Calculated properties

monoclinic HfO2(-111) hydroxylated to 2.3 terminal OH/nm² and 2.3 bridging OH/nm², reaction O-AlEt2* + H2O → O-AlEt(OH)* + C2H6 (co-reactant's ligand exchange; following O-H* + AlEt3 → O-AlEt2* + C2H6; the grafted Al is bonded to one O and one OH of the surface), 1.31 nm² surface cell / r2SCAN+rVV10 / length of the new Al-O bond in the product: 1.81 Å